Simulation summary

compound & space group & system & theory & remark & result \\
\hline
tetragonal CoFe$_{6}$Ge & P4/mmm & - & r²SCAN & - & incompressibility 165 GPa \\
trigonal VTi$_{3}$C$_{2}$Sb$_{2}$ & P3m1 & - & r²SCAN & - & magnetic moment 0.00 Bohr magnetons per atom \\
monoclinic CoO$_{2}$ & C2/m & - & HSE06, on the structure from r²SCAN+U, of the electrons alone, at long wavelengths & - & refractive index n (HSE06) 3.031; birefringence Δn calculated with HSE06 0.091 \\
Ga2TeSe2 & I41md & (211) surface & r²SCAN+rVV10 & may be polar & surface formation energy 0.62 J/m^2 \\
hexagonal Co$_{3}$Cr & P-6m2 & - & r²SCAN & - & D$_{calc}$ 8.81 g/cm³; energy relative to competing phases 243 meV atom⁻¹; cohesive energy E$_{c}$ 4.17 eV atom⁻¹; DOS(E$_{F}$) 0.94 per eV per atom \\
Ti3GeO8 & P2/m & (201) surface & r²SCAN & - & ionization potential 7.82 eV \\
cubic Th$_{3}$Sb$_{2}$As$_{2}$ & I2$_{1}$3 & - & r²SCAN+rVV10 & - & calculated E$_{g}$ 0.00 eV \\
monoclinic HgAgTlSe$_{3}$ & Cm & - & HSE06 & - & calculated E$_{g}$ 0.00 eV \\
hexagonal AlZnGd$_{3}$S$_{7}$ & P6$_{3}$ & - & r²SCAN & - & D$_{calc}$ 5.09 g/cm³; energy relative to competing phases 41 meV atom⁻¹; cohesive energy E$_{c}$ 5.03 eV atom⁻¹ \\
Zr2ON2 & Ibca & - & r²SCAN+rVV10 & - & volume 12.9 Å³ per atom \\
Ti3ZnB4 & Pmmm & - & r²SCAN & - & volume 10.1 Å³ per atom \\
tetragonal AgSrTeF & P4/nmm & - & HSE06 & - & calculated direct band gap 2.22 eV \\